DFT results

1. Hf in P6_3/mmc, N bound to a monovacancy, vacancies in equilibrium, under 1 bar each of NH3 and H2, if no compound forms: r2SCAN (remark: not checked against measurements; a site further from the vacancy may bind it more; beyond the dilute limit, so only a formal value) log10 of the solubility in N atoms per host atom (100 °C) 10.2, log10 of the solubility in N atoms per host atom (400 °C) 6.6, log10 of the solubility in N atoms per host atom (800 °C) 5.2